At the RPBE//r²SCAN+rVV10 level, the reaction MoOCl3* + H2 → MoHCl3(OH)* on TiN(111), with a full layer of O in the places of the next N, and H on one O in three, carrying the product of O-H* + MoOCl4 → O-MoOCl3* + HCl (0.93 nm² cell) (remark: not checked against measurements; other bonds change too; the precursor's own reaction is doubtful) shows an activation barrier relative to the adsorbed state of 1.54 eV, an apparent barrier (transition state vs. separated reactants) of 1.58 eV and a reaction energy to the adsorbed products relative to the separated reactants (annealed surface) of 0.47 eV.